First-principles data

tetragonal CsNaSe (P4/nmm) / r2SCAN + spin-orbit coupling / valence spin splitting: 0.00 meV / valence spin splitting coefficient α: 0.00 eV Å / conduction spin splitting: 0.00 meV / conduction spin splitting coefficient α: 0.00 eV Å
ZnAs2 (P21/c) / r2SCAN + spin-orbit coupling / valence spin splitting: 0.00 meV / valence spin splitting coefficient α: 0.00 eV Å / conduction spin splitting: 0.00 meV / conduction spin splitting coefficient α: 0.00 eV Å
tetragonal Rb2CdCl2F2 (I4/mmm) / r2SCAN + spin-orbit coupling / valence spin splitting: 0.00 meV / valence spin splitting coefficient α: 0.00 eV Å / conduction spin splitting: 0.00 meV / conduction spin splitting coefficient α: 0.00 eV Å
monoclinic (H3O)K(HSO4)2 (P2_1/c) / r2SCAN + spin-orbit coupling / valence spin splitting: 0.00 meV / valence spin splitting coefficient α: 0.00 eV Å / conduction spin splitting: 0.00 meV / conduction spin splitting coefficient α: 0.00 eV Å
orthorhombic Li2CuN (Pnma) / r2SCAN + spin-orbit coupling / valence spin splitting: 0.00 meV / valence spin splitting coefficient α: 0.00 eV Å / conduction spin splitting: 0.00 meV / conduction spin splitting coefficient α: 0.00 eV Å
orthorhombic Ga3Al2P3S3 (Pmm2) / r2SCAN + spin-orbit coupling / valence spin splitting: 0.00 meV / conduction spin splitting: 0.00 meV
rhombohedral Li3SbSe3 (R3c) / r2SCAN + spin-orbit coupling / valence spin splitting: 95 meV / conduction spin splitting: 6 meV
monoclinic Cd3(SeO3)2(SeO4) (P2_1) / r2SCAN + spin-orbit coupling / valence spin splitting: 0.00 meV / conduction spin splitting: 0.00 meV
triclinic barium hexafluorophosphate (P1) / r2SCAN + spin-orbit coupling / valence spin splitting: 1 meV / conduction spin splitting: 0.00 meV
Cs2Ga2As2O7 (Imm2) / r2SCAN + spin-orbit coupling / valence spin splitting: 1 meV / valence spin splitting coefficient α: 0.05 eV Å / conduction spin splitting: 0.00 meV
LiBaLaS3 (Pnma) / r2SCAN + spin-orbit coupling / valence spin splitting: 0.00 meV / valence spin splitting coefficient α: 0.00 eV Å / conduction spin splitting: 0.00 meV / conduction spin splitting coefficient α: 0.00 eV Å
monoclinic Sb2AsP (Cm) / r2SCAN + spin-orbit coupling / valence spin splitting: 37 meV / conduction spin splitting: 8 meV
monoclinic RuPSe (P2_1/c) / r2SCAN + spin-orbit coupling / valence spin splitting: 0.00 meV / valence spin splitting coefficient α: 0.00 eV Å / conduction spin splitting: 0.00 meV / conduction spin splitting coefficient α: 0.00 eV Å
triclinic C13H14Br2 (P-1) / r2SCAN + spin-orbit coupling / valence spin splitting: 0.00 meV / valence spin splitting coefficient α: 0.00 eV Å / conduction spin splitting: 0.00 meV / conduction spin splitting coefficient α: 0.00 eV Å
Na4Sc3AlS8 (R-3m) / r2SCAN + spin-orbit coupling / valence spin splitting: 0.00 meV / valence spin splitting coefficient α: 0.00 eV Å / conduction spin splitting: 0.00 meV / conduction spin splitting coefficient α: 0.00 eV Å
orthorhombic BSCl (Pnma) / r2SCAN + spin-orbit coupling / valence spin splitting: 0.00 meV / valence spin splitting coefficient α: 0.00 eV Å / conduction spin splitting: 0.00 meV / conduction spin splitting coefficient α: 0.00 eV Å